Calculated properties

| Crystal | Symmetry | Functional | Result | measured |
|---|---|---|---|---|
| Al7Sb3Te7 | R3, no. 146 | r2SCAN+rVV10 | density 4.32 g/cm3; cohesive energy (E_coh) 3.43 eV per atom | - |
| W4ReSi10 | Immm | r²SCAN | density 9.98 g/cm3; decomposition energy (negative if stable) 31 meV/atom; cohesive energy (E_coh) 6.04 eV per atom; D(E_F) 0.19 per eV per atom | - |
| IrW | P2/m, no. 10 | PBEsol | density 21.07 g/cm3; decomposition energy (negative if stable) 138 meV/atom; D(E_F) 0.59 per eV per atom | - |
| zinc(II) chloride | P-3m1, no. 164 | r²SCAN | density 3.40 g/cm3; decomposition energy (negative if stable) 34 meV/atom; cohesive energy (E_coh) 2.70 eV per atom | ZnCl2 (phase not stated): density = 2.907 g/cm³ (298 K), cohesive energy = 2.73 eV per atom (heats of formation) |
| ThGa6Te8 | P6_3/mmc, no. 194 | r2SCAN+D4 | density 5.77 g/cm3; decomposition energy (negative if stable) 64 meV/atom | - |
| BeTa3B5 | P-62m, no. 189 | r²SCAN | density 11.98 g/cm3; decomposition energy (negative if stable) 16 meV/atom; cohesive energy (E_coh) 7.24 eV per atom; D(E_F) 0.20 per eV per atom | - |
| Th3Sb2Te | Immm, no. 71 | r²SCAN | density 9.19 g/cm3; decomposition energy (negative if stable) 16 meV/atom; cohesive energy (E_coh) 5.33 eV per atom; D(E_F) 0.80 per eV per atom | - |
| chalcopyrite SnBeAs2 | - | r²SCAN | density 5.17 g/cm3; decomposition energy (negative if stable) -73 meV/atom; cohesive energy (E_coh) 3.43 eV per atom | - |
| RuZrB | Pmma, no. 51 | PBEsol | density 8.66 g/cm3; decomposition energy (negative if stable) 50 meV/atom; D(E_F) 0.32 per eV per atom | - |
| Ta2InBa4TlO12 | P4/m, no. 83 | r²SCAN | density 8.07 g/cm3; decomposition energy (negative if stable) 3 meV/atom; cohesive energy (E_coh) 5.93 eV per atom | - |
| Li3TaO4 | P2/c | r²SCAN | density 5.93 g/cm3; decomposition energy (negative if stable) -25 meV/atom; cohesive energy (E_coh) 5.72 eV per atom | - |
| diruthenium trisilicide | Pca2_1, no. 29 | r²SCAN | density 6.95 g/cm3; decomposition energy (negative if stable) 16 meV/atom; cohesive energy (E_coh) 5.92 eV per atom | Ru2Si3 (Pbcn): density = 7 g/cm³ |